First-principles data

## ZnTe (space group R3m)
DFT-PBE results
magnetic moment per atom: 0.00 μB per atom

## VSiO(PO4)2 (space group P4/ncc)
r²SCAN+U results
remark: the magnetic order is undecided
magnetic moment per atom: 0.00 μB per atom

## V4Mo3Cr2Sn (space group Cm)
DFT-PBE results
magnetic moment per atom: 0.00 μB per atom

## NaLa2Ir (space group Fm-3m)
DFT (r2SCAN) results
magnetic moment per atom: 0.00 μB per atom